{"compound": "a shorted capacitor of polar (Pca21) Hf0.5Zr0.5O2 (001) between Ti-ended TiN(111) electrodes", "system": "8 cation planes thick, ordered alloy, rock-salt TiN strained to fit the film, abrupt single-domain model, polarization counted from cubic fluorite, with W in place of the metal of the electrode's first plane at its top interface", "method": "PBEsol on r2SCAN+rVV10 geometries", "remark": "not checked against measurements; such voltages were far off in lab checks, mostly with the wrong sign", "built-in potential difference at zero D field (electron SBH, top minus bottom) [V]": 0.72}
{"compound": "ferroelectric Pca2_1 Hf0.5Zr0.5O2(001) film sandwiched between Mo(110) electrodes under short-circuit conditions", "system": "8 cation planes thick, ordered alloy, bcc Mo strained to fit the film, abrupt single-domain model, polarization counted from cubic fluorite, with Mg in place of all the outermost cations and 1 O removed for each outermost cation at its top interface", "method": "r2SCAN+rVV10", "remark": "not checked against measurements; such voltages were far off in lab checks, mostly with the wrong sign", "built-in potential difference at zero D field (electron SBH, top minus bottom) [V]": 0.91}
{"compound": "a shorted capacitor of polar (Pca21) Hf0.5Zr0.5O2 (001) between RuAl(110) electrodes", "system": "8 cation planes thick, ordered alloy, CsCl-type RuAl strained to fit the film, abrupt single-domain model, polarization counted from cubic fluorite, with 1/2 O added for each outermost cation at its top interface", "method": "r2SCAN+rVV10", "remark": "not checked against measurements; such voltages were far off in lab checks, mostly with the wrong sign", "built-in potential difference at zero D field (electron SBH, top minus bottom) [V]": 0.00}
{"compound": "a shorted capacitor of wurtzite Al0.67Sc0.33N (0001) on W(110) and under Al(111)", "system": "8 cation planes thick, ordered alloy with zigzag chains of the rarer cation, bcc W and fcc Al strained to fit the film, abrupt single-domain model", "method": "r2SCAN+rVV10", "remark": "not checked against measurements; an electrode reconstructed; such voltages were far off in lab checks, mostly with the wrong sign", "built-in potential difference at zero D field (electron SBH, top minus bottom) [V]": -0.13}